Mg5SSeTe3 (space group R3m) | MACE-MPA-0 (machine-learned potential) | incompressibility: 44 GPa